r2SCAN run on monoclinic SrYCuS3 in P2_1/m, #11, (010) slab, 7.7 Å film finished: conduction band minimum below the vacuum level = 2.83 eV
PBEsol run on orthorhombic Ti3TaMo8 in Immm, #71, Cr substitutional on Mo (next to 9 Mo, 2 Ta and 3 Ti), 1 in 24 finished: substitution energy E_sub = 0.46 eV
HSE06+D3 run on Zr2TiS4Se2 in Cm finished: theoretical density = 4.161 g/cm3, average nearest-neighbor distance ⟨dNN⟩ = 2.504 Å, a-axis length = 18.76 Å, cell parameter along the b axis = 3.614 Å, c-axis lattice parameter = 6.079 Å, interaxial angle β in the conventional cell = 90.30 degrees
HSE06 run on MgPd2As in Pnma, neutral Mg-on-As antisite, 32-atom cell, from the pure elements (remark: doubtful: it includes the strain energy of another functional's geometry) finished: E_f = 0.49 eV
HSE06 run on tetragonal YRuRh2C in P4/mmm, #123, neutral vacant Y site, 30-atom cell (remark: doubtful: the average over energy may be far from the value at the Fermi level itself, and can even change the other way) finished: DOS within ~0.4 eV of EF = 0.495 states/eV per atom
PBEsol run on trigonal Y2CuAl3 in P3m1, #156, Zn substitutional on Cu, 1 in 4 finished: substitution energy E_sub = -0.40 eV
OFR2 run on tetragonal Mo2CrPdN in P4/mmm, #123 finished: net spin moment = 0.25 μB/atom
PBEsol run on β-LiSn, (001) slab, 17.1 Å film finished: workfunction = 4.03 eV
r2SCAN run on MoRh3Al2 in P4/mmm finished: elastic modulus C33 = 366.5 GPa, elastic modulus C44 = 158.4 GPa, Poisson's ratio from the Hill-averaged bulk and shear moduli = 0.259, speed of sound (longitudinal, polycrystalline) = 6.738 km/s, polycrystalline shear wave velocity = 3.845 km/s, ΘD (elastic) = 532.7 K
HSE06 run on tetragonal BeCu2SnSe4 in I-4, #82, Ni substitutional on Cu (site 1 of 2), 1 in 8 finished: calculated largest energy gap near the Fermi level = 1.058 eV, calculated HOMO-LUMO energy gap ΔEHL = 1.058 eV, net spin magnetic moment per cell = 1 μ_B, highest spin moment of any atom = 0.911 μ_B
DD-r2SCANH run on wadsleyite (magnesium orthosilicate), Mo substitutional on Mg (site 2 of 3), 1 in 16 finished: calculated HOMO-LUMO energy gap ΔEHL = 3.970 eV, net spin magnetic moment per cell = 2 μ_B
r2SCAN+rVV10 run on cubic YGa3 in Pm-3m, #221, (111) slab, 14.6 Å film finished: workfunction = 4.11 eV
PBEsol run on Mg2CdS3 in Fdd2, (010) surface, 12.1 Å film finished: γ_surf = 0.54 J m-2
SCAN+rVV10 run on Cu2GeSe2Te in Imm2, (100) surface, 8.1 Å film (remark: doubtful: the gap is so narrow that the bands may be crossed or inverted) finished: calculated direct gap Eg,dir = 0.049 eV
PBEsol run on P (phosphorus), substitutional O impurity in a sheet, 1 in 48 finished: workfunction = 4.68 eV
PBEsol run on monoclinic TaRu3 in C2/m, #12 finished: DOS within ~0.4 eV of EF = 1.029 states/eV per atom
HISS run on trigonal TiTaW in P3m1, #156, Mn substitutional on Ta, 1 in 9 finished: DOS within ~0.4 eV of EF = 0.673 states/eV per atom
HSE06 run on YNi2Al2 in I4/mmm, (100) surface, 4.0 Å film finished: DOS within ~0.2 eV of EF = 0.484 states/eV per atom
r2SCAN run on monoclinic Na2UO3 in C2/m, #12, (010) slab, 5.1 Å film finished: net spin moment = 0.33 μB/atom
r2SCAN run on cubic RuRhAl2 in Fm-3m, #225, (110) slab, 6.3 Å film finished: workfunction = 4.73 eV
r2SCAN run on monoclinic HfGe2 (hafnium digermanide) in C2/c, #15, Ga substitutional on Ge (6-fold site), 1 in 20 finished: DOS within ~0.4 eV of EF = 0.233 states/eV per atom
LDA run on monoclinic Ag2CuIn4 in C2/m, #12, (100) slab, 11.9 Å film finished: DOS within ~0.2 eV of EF = 0.368 states/eV per atom
PBEsol run on alpha-strontium metasilicate in C2/c, #15, Cu substitutional on Si (site 2 of 2), 1 in 6 finished: substitution energy E_sub = 9.69 eV
WC run on monoclinic Cs2Na3Br5 in C2/m, #12 (remark: doubtful: it includes the strain energy of another functional's geometry) finished: heat of formation = -1.99 eV atom⁻¹